Formula, Space group, Case, Method, Result
HfMo, P-6m2, -, DFT-PBEsol, density of states within about 0.2 eV of the Fermi energy 0.870 states/eV per atom
WBiBr, P-6m2, -, r2SCAN+rVV10, density of states within about 0.2 eV of the Fermi energy 0.662 states/eV per atom
B2 LaMg, Pm-3m, -, RPBE, density of states within about 0.2 eV of the Fermi energy 1.060 states/eV per atom; Fermi velocity averaged over the Fermi surface 3.451 10⁵ m/s
RuNi3GeSi3, Pm, -, DFT-r2SCAN, density of states within about 0.2 eV of the Fermi energy 0.219 states/eV per atom
SrCuOTe, Cmcm, -, DFT-PBEsol, density of states within about 0.2 eV of the Fermi energy 0.523 states/eV per atom
Ba3LaBi2, Immm, -, DFT-r2SCAN, density of states within about 0.2 eV of the Fermi energy 0.835 states/eV per atom
GeSi3C6, Cm, "+2.4% biaxial strain in the (010) plane, other dimensions held", r2SCAN+D3(BJ), density of states within about 0.2 eV of the Fermi energy 0.119 states/eV per atom
HfSeN2S, I-4m2, -, DFT-r2SCAN, density of states within about 0.2 eV of the Fermi energy 0.514 states/eV per atom
PtNi2Al3, Fmm2, -2.4% uniaxial strain along [100], DFT-PBEsol, density of states within about 0.2 eV of the Fermi energy 0.404 states/eV per atom; E_strained − E_unstrained 5.678 meV per atom; axial stress under uniaxial loading (tensile positive) -5.593 GPa
TaVS5, I4mm, -, DFT-PBEsol, density of states within about 0.2 eV of the Fermi energy 0.594 states/eV per atom
RbZn2Al2, I4/mmm, on the lattice of KZn2Al2, DFT (LDA), density of states within about 0.2 eV of the Fermi energy 0.519 states/eV per atom
SiAl7, P4/mmm, -, DFT-PBEsol, density of states within about 0.2 eV of the Fermi energy 0.376 states/eV per atom